DFT results

AgYSr2Se4 (space group #10), at a pressure of 4 GPa by TASK => calculated band gap 1.53 eV
HfSiCSn (space group #160), cell parameters taken from GeSiCSn by MS2 => calculated band gap 0.00 eV